Calculated properties

compound; space group; system; theory; result; observed
PbErCuS3; Cmcm; -; DFT (r2SCAN); formation enthalpy -1.31 eV per atom; -
PuBr2F; P63/mmc; -; r2SCAN+rVV10 shifted to the HSE06 gap; "real part of the refractive index at 589 nm with the electric field perpendicular to c 1.93; refractive index along the c axis at 589 nm 1.90"; -
RbCuH2F8; C2/m; -; r2SCAN + SOC; "spin-orbit-induced spin splitting in the valence band 0.00 meV; coefficient α of the SOC-induced valence-band spin splitting 0.00 eV Å; magnitude of the conduction-band spin splitting 0.00 meV; spin-splitting parameter α of the conduction band 0.00 eV Å"; -
V4Cr3Ru2; P-3m1; 99Ru Mössbauer spectrum; DFT (r2SCAN); "chemical isomer shift of Ru relative to ruthenium metal 0.23 mm/s; e²qQ for Ru 0.00 mm/s; principal EFG component V_zz at the Ru site -0.028 ×10²¹ V/m²; Ru quadrupolar asymmetry parameter η_Q 0.00"; -
Ta2WZn; P4/mmm; -; DFT (r2SCAN); formation enthalpy -0.05 eV per atom; -
AuCrI4; C2/c; -; r2SCAN+U+rVV10; magnetization M 0.50 μB per atom; -
La5PtCu2; I4/mcm; -; DFT (r2SCAN); "average La Bader charge 0.96 e; average Pt Bader charge -2.28 e; average Cu Bader charge -1.26 e"; -
CoSO4·H2O; C2/c; -; r2SCAN+U shifted to the HSE06 gap; "long-wavelength refractive index 1.65; high-frequency dielectric constant ε_∞ 2.72; n(589 nm) 1.66; static electronic birefringence 0.063; Δn at 589 nm 0.066; Abbe's number 63"; refractive index 1.639 (at 589 nm, single value)
NdPt4In; F-43m; -; DFT (r2SCAN); formation enthalpy -0.88 eV per atom; -
Mg3InBi; Cmcm; -; r2SCAN+rVV10; "reflectance trough wavelength 500 nm; reflectivity at the bottom of the spectral dip 66 %"; -
NiReF6; P-1; -; r2SCAN+U+rVV10; V/N 13.2 A^3/atom; -
Mg6AgSn; P4/mmm; -; DFT (r2SCAN); density of states at the Fermi energy 0.34 per eV per atom; -
Ba6Pd2As; C2/m; -; r2SCAN+rVV10; "(ρλ)_max (worst transport axis) 95.6 ×10⁻¹⁶ Ω m²; current spin polarisation P 32 %"; -
Cs2CoMnS4; Fddd; -; r2SCAN+rVV10; formation enthalpy -1.06 eV per atom; -
Ba2SnVO6; I4/mmm; -; r2SCAN+U; "number of electrons in occupied 3d states per V atom 2.9; occupied V 3d band center relative to the valence band maximum -3.39 eV; number of electrons in occupied 2p states per O atom 5.1; occupied O 2p band center relative to the valence band maximum -2.98 eV"; -
Tl2Pb3HgCl8; R3m; -; r2SCAN+rVV10; "number of electrons in occupied 5d states per Hg atom 10; occupied Hg 5d band center relative to the valence band maximum -4.12 eV; number of electrons in occupied 3p states per Cl atom 5.5; occupied Cl 3p band center relative to the valence band maximum -2.77 eV"; -
Ba2Sr4Sb3O2; I4/mmm; -; r2SCAN+rVV10; "modulus of the strontium nuclear quadrupole coupling e²Qq/h 57.9 MHz; Sr NQR frequency ν_NQR (highest line) 9.60 MHz; principal EFG component V_zz at the O site -0.82 ×10²¹ V/m²; O quadrupolar asymmetry parameter η_Q 0.00; modulus of the oxygen nuclear quadrupole coupling e²Qq/h 0.508 MHz; O NQR frequency ν_NQR (highest line) 0.152 MHz"; -
Sr3NiOs2O9; P-3m1; -; r2SCAN+U shifted to the HSE06 gap; "calculated absorption threshold measured from the band-gap energy 0.03 eV; lowest photon energy with direct absorption coefficient α_dir ≥ 10 μm⁻¹ 2.53 eV; direct absorption coefficient at 589 nm 0.00 per μm; ideal solar cell efficiency for a 0.5 μm thick absorber with direct absorption only 13.6 %"; -
Rb2Na2CdP2; R-3m; -; r2SCAN+rVV10; "modulus of the sodium nuclear quadrupole coupling e²Qq/h 4.01 MHz; Na NQR frequency ν_NQR (highest line) 2.01 MHz; principal EFG component V_zz at the Cd site -32.9 ×10²¹ V/m²; Cd quadrupolar asymmetry parameter η_Q 0.00; principal EFG component V_zz at the P site 3.70 ×10²¹ V/m²; P quadrupolar asymmetry parameter η_Q 0.00"; -
Ti4In2BN; P-3m1; -; DFT (r2SCAN); "ε_2^inter(0.5 eV) 34; ε_2^inter(0.75 eV) 33; ε_2^inter(1 eV) 32; ε_2^inter(1.25 eV) 31; ε_2^inter(1.5 eV) 26; ε_2^inter(2 eV) 19"; -
Ta2Ir2InSb; I-42d; -; DFT (r2SCAN); "electron mass m* in the basal (ab) plane 0.33 m_e; electron effective mass along the c axis 0.59 m_e"; -
AgAu2Sn4; C2/m; -; DFT (r2SCAN); bulk modulus K 62 GPa; -
CsLuGeS3; P21/m; -; r2SCAN+rVV10; V/N 28.2 A^3/atom; -
MgGaON; Pca21; -; DFT (r2SCAN); "principal EFG component V_zz at the N site -2.99 ×10²¹ V/m²; N quadrupolar asymmetry parameter η_Q 0.07; modulus of the nitrogen nuclear quadrupole coupling e²Qq/h 1.48 MHz; N NQR frequency ν_NQR (highest line) 1.13 MHz"; -
SrYAgBr6; P-31c; -; r2SCAN+rVV10; "in-plane (ab) hole effective mass 7.2 m_e; hole effective mass along the c axis 10 m_e"; -
potassium dimesoperiodate (K4I2O9); P63/mmc; -; r2SCAN + SOC; "spin-orbit-induced spin splitting in the valence band 0.00 meV; coefficient α of the SOC-induced valence-band spin splitting 0.00 eV Å; magnitude of the conduction-band spin splitting 0.00 meV; spin-splitting parameter α of the conduction band 0.00 eV Å"; -
Ni3ZnSi2; P6/mmm; -; DFT (r2SCAN); "real dielectric function ε_1(633 nm) -10; ε_2 at 633 nm 22"; -
Cs3In2F9; P-3m1; -; DFT (r2SCAN); "in-plane (ab) hole effective mass 9.4 m_e; hole effective mass along the c axis 20 m_e"; -
Pd2AuSn2; P3m1; -; DFT (r2SCAN); "σ_abs/V for a small spherical nanoparticle in water at λ = 400–700 nm 18 μm²/μm³; σ_abs/V for a small spherical nanoparticle in water at λ = 700–1350 nm 4.4 μm²/μm³"; -
C3H10Cl2N2Pt; Pbcm; -; r2SCAN+rVV10; "average N Bader charge -1.06 e; average H Bader charge 0.20 e; average Pt Bader charge 0.64 e; average C Bader charge 0.21 e; average Cl Bader charge -0.58 e"; -
Ba6PtAs2N; P21/c; -; r2SCAN+rVV10; "number of electrons in occupied 4p states per As atom 4.8; As 4p-band center vs. E_F (occupied states) -2.05 eV; number of electrons in occupied 2p states per N atom 4.7; N 2p-band center vs. E_F (occupied states) -1.86 eV"; -
BiSc2SbO8; Cmmm; -; DFT (r2SCAN); V/N 12.3 A^3/atom; -